Simulation summary

[r²SCAN] amorphous ternary oxide containing indium and zinc in a mole ratio of 1 to 3, Zn atom (bonded to 4 O; 3.10 Å from the defect) at interstitial H (charge -1; as H on metal; nearest metals Zn at 1.5 Å, Zn at 1.8 Å, Zn at 2.1 Å, Zn at 2.7 Å and Zn at 3.1 Å) (remark: not checked against measurements; a learned potential made the glass; usually not the lowest form at this charge; without the cell's charged background, about 0.2 eV higher per unit of positive charge; with the core hole its sign may differ): Zn 1s binding energy shift in the initial-state approximation, relative to the Zn mean in the pristine film = -0.27 eV, initial-state Zn 1s core-level binding energy shift relative to the same atom in the defect-free structure = 0.10 eV
[HSE] sapphire (alumina), bismuth substituting for aluminum, charge +1, spin 1/2, about C3 symmetry, nucleus: Al with 6 O at 1.84 to 2.01 Å, 2.93 Å from the atom with the most spin: ²⁷Al quadrupolar coupling constant = 3.99 MHz, EFG asymmetry parameter η = 0.00, Voronoi spin population of the atom = -0.001 electrons, local p-channel spin population (PAW-sphere projection) = -0.001 electrons
[rev-vdW-DF2] WO adsorbed on Si-terminated tetragonal WSi2(112) precovered with 16.9 Si per nm², 1.24 nm² cell (remark: the surface itself rearranges; the layer rearranges into a lower form than its reference): shortest W–Si bond length between adsorbate and surface = 2.45 Å, shortest W(adsorbate)–W(surface) bond length = 3.02 Å, shortest O–Si bond length between adsorbate and surface = 1.67 Å, internal W-O bond length of the adsorbate = 2.04 Å
[HSE] ordered Hf0.5Zr0.5O2 (Pc), Mn_Hf, polar orthorhombic phase, Hf and Zr in alternate (001) planes, charge 0, spin 3/2, about C1 symmetry, nucleus: O with 1 Mn at 1.92 Å, 1 Hf at 2.23 Å and 1 Zr at 2.24 Å, 1.92 Å from the atom with the most spin: isotropic ¹⁷O hyperfine constant A_iso = 0.90 MHz, ¹⁷O anisotropic hfi parameter (A∥ − a)/2 = 5.24 MHz, ¹⁷O NQCC = -5.51 MHz, EFG asymmetry parameter η = 0.52, Voronoi spin population of the atom = -0.004 electrons, spin-up minus spin-down s occupation in the atom's PAW sphere = -0.001 electrons